Calculated properties

- AgCuZnGeTe<sub>4</sub> (I-4), under biaxial strain of +1.5% in the (001) plane, other dimensions fixed: HSE06 strain-induced change in total energy 4.051 meV per atom, average of the two in-plane principal stresses (tension taken as positive) 1.442 GPa
- Pb<sub>4</sub>SnTe<sub>5</sub> (lead tin telluride) (Immm): HSE06 (remark: doubtful) directionally averaged hole effective mass (harmonic mean) 0.098 mₑ